Within r²SCAN, Mg2VO3 (C2/m) is found to have a density of 4.31 g/cm^3, a decomposition energy ΔEd (compound minus competing phases) of 10 meV per atom and an atomization energy per atom of 5.49 eV atom⁻¹. Within GGA-PBE, Al3BC3 (P63/mmc) is found to have a density of 2.62 g/cm^3, a decomposition energy ΔEd (compound minus competing phases) of 5 meV per atom and an atomization energy per atom of 5.82 eV atom⁻¹. Experiment gives Al3BC3 (phase not stated) a density of 2.58 g/cm³ (ceramic). Within r²SCAN, KAl2PS6 (I4cm) is found to have a density of 1.91 g/cm^3, a decomposition energy ΔEd (compound minus competing phases) of -18 meV per atom and an atomization energy per atom of 3.95 eV atom⁻¹. LiMgSbO4 (Imma) was studied in r²SCAN, where its density equals 4.54 g/cm^3, its decomposition energy ΔEd (compound minus competing phases) equals 17 meV per atom and its atomization energy per atom equals 4.62 eV atom⁻¹. Within r²SCAN+rVV10, Sr2SnS4 (Ama2) is found to have a density of 3.75 g/cm^3, a decomposition energy ΔEd (compound minus competing phases) of 20 meV per atom and an atomization energy per atom of 4.46 eV atom⁻¹. When Sr2SnS4 (orthorhombic) is measured, the density is 3.76 g/cm³ (calculated from X-ray cell). LaAuTe (Pnma) was studied in GGA-PBE, where its density equals 8.71 g/cm^3, its decomposition energy ΔEd (compound minus competing phases) equals 37 meV per atom and its atomization energy per atom equals 4.39 eV atom⁻¹. Within r²SCAN, Gd2O3 (Ia-3) is found to have a density of 7.64 g/cm^3, a decomposition energy ΔEd (compound minus competing phases) of -473 meV per atom and an atomization energy per atom of 7.03 eV atom⁻¹. Experiment gives it a density of 7.62 g/cm³ (cubic bixbyite). Within r²SCAN, CsPaF6 (R-3) is found to have a density of 5.13 g/cm^3, a decomposition energy ΔEd (compound minus competing phases) of -3 meV per atom and an atomization energy per atom of 5.41 eV atom⁻¹.